{"compound": "HfZr7", "space_group": "Immm", "method": "MACE-MPA-0 (machine-learned potential)", "frequency of the lowest Γ-point optical mode (negative values denote imaginary frequencies) [1/cm]": 58.62}
{"compound": "Co2SSe", "space_group": "I-42d", "method": "PET-OMat-S (machine-learned potential)", "frequency of the lowest Γ-point optical mode (negative values denote imaginary frequencies) [1/cm]": -69.57}
{"compound": "Rb4NaH5", "space_group": "R-3m", "method": "SevenNet-0 (machine-learned potential)", "frequency of the lowest Γ-point optical mode (negative values denote imaginary frequencies) [1/cm]": 32.29}
{"compound": "Cr2Ir3Zn", "space_group": "P4/mmm", "method": "MACE-MPA-0 (machine-learned potential)", "frequency of the lowest Γ-point optical mode (negative values denote imaginary frequencies) [1/cm]": 69.67}
{"compound": "In4B3As7", "space_group": "R3m", "method": "PET-OMAD-S (machine-learned potential)", "frequency of the lowest Γ-point optical mode (negative values denote imaginary frequencies) [1/cm]": 23.53}
{"compound": "Ag2AuSn", "space_group": "P3m1", "method": "PET-OMat-S (machine-learned potential)", "frequency of the lowest Γ-point optical mode (negative values denote imaginary frequencies) [1/cm]": 38.74}
{"compound": "KCrS2O8", "space_group": "P-3", "method": "DFT-PBEsol", "frequency of the lowest Γ-point optical mode (negative values denote imaginary frequencies) [1/cm]": 83.25}
{"compound": "Hg5ZnSe3Te3", "space_group": "P3m1", "method": "PET-MAD-S 1.6 (machine-learned potential)", "frequency of the lowest Γ-point optical mode (negative values denote imaginary frequencies) [1/cm]": 14.52}
{"compound": "Co2CuAl", "space_group": "P4/mmm", "method": "MACE-MPA-0 (machine-learned potential)", "frequency of the lowest Γ-point optical mode (negative values denote imaginary frequencies) [1/cm]": 99.23}
{"compound": "Ta2RhNi8", "space_group": "C2/m", "method": "DFT-PBEsol", "frequency of the lowest Γ-point optical mode (negative values denote imaginary frequencies) [1/cm]": 110.9}
{"compound": "In2Ga3N2Sb3", "space_group": "R3m", "method": "PET-MAD-S 1.6 (machine-learned potential)", "frequency of the lowest Γ-point optical mode (negative values denote imaginary frequencies) [1/cm]": 25.34}
{"compound": "C23H11F5O2S2", "space_group": "P-1", "system": "at 1.5 GPa", "method": "HSE06+D3(BJ)", "remark": "doubtful: the cell isn't fully relaxed", "frequency of the lowest Γ-point optical mode (negative values denote imaginary frequencies) [1/cm]": 36.01}
{"compound": "Hg8Ge", "space_group": "I4/mmm", "method": "PET-MAD-S 1.6 (machine-learned potential)", "frequency of the lowest Γ-point optical mode (negative values denote imaginary frequencies) [1/cm]": -71.40}
{"compound": "Li2TlAsS4", "space_group": "I-42m", "method": "DFT-PBEsol", "frequency of the lowest Γ-point optical mode (negative values denote imaginary frequencies) [1/cm]": 49.85, "relative permittivity εr (electronic contribution, averaged over directions)": 6.767, "strong-absorption edge at α = 10 × 10⁴ cm⁻¹ [eV]": 2.603, "power reflection coefficient at 589 nm [%]": 25.62, "refractive index n (λ = 589 nm)": 3.024, "absorption index k at 589 nm": 0.261}
{"compound": "W2Ru5Ir", "space_group": "Amm2", "method": "DFT-PBEsol", "frequency of the lowest Γ-point optical mode (negative values denote imaginary frequencies) [1/cm]": 105.4}
{"compound": "LaBiAl2O6", "space_group": "P-3m1", "method": "MACE-MPA-0 (machine-learned potential)", "frequency of the lowest Γ-point optical mode (negative values denote imaginary frequencies) [1/cm]": 66.83}
{"compound": "Ga2Al4N5As", "space_group": "Cm", "method": "PET-MAD-S 1.6 (machine-learned potential)", "frequency of the lowest Γ-point optical mode (negative values denote imaginary frequencies) [1/cm]": 108.6}
{"compound": "CdCr2TiO6", "space_group": "R3", "method": "DFT-PBEsol", "frequency of the lowest Γ-point optical mode (negative values denote imaginary frequencies) [1/cm]": 108.0}
{"compound": "V3Re2Al", "space_group": "P4/mmm", "method": "DFT-PBEsol", "frequency of the lowest Γ-point optical mode (negative values denote imaginary frequencies) [1/cm]": 104.0}
{"compound": "AuCu8", "space_group": "I4/mmm", "method": "SevenNet-l3i5 (machine-learned potential)", "frequency of the lowest Γ-point optical mode (negative values denote imaginary frequencies) [1/cm]": 97.66}
{"compound": "C2H4Sb4", "space_group": "Cc", "system": "at 3 GPa", "method": "PET-MAD-S 1.6+D3(BJ) (machine-learned potential)", "frequency of the lowest Γ-point optical mode (negative values denote imaginary frequencies) [1/cm]": 54.36}
{"compound": "Sr2NiAuAl4", "space_group": "Amm2", "method": "MACE-MPA-0 (machine-learned potential)", "frequency of the lowest Γ-point optical mode (negative values denote imaginary frequencies) [1/cm]": 71.11}
{"compound": "LaLiGa", "space_group": "P63/mmc", "method": "DFT-r2SCAN", "frequency of the lowest Γ-point optical mode (negative values denote imaginary frequencies) [1/cm]": 59.03}
{"compound": "RhNiAl", "space_group": "P3m1", "method": "DFT-r2SCAN", "remark": "doubtful", "frequency of the lowest Γ-point optical mode (negative values denote imaginary frequencies) [1/cm]": 74.67}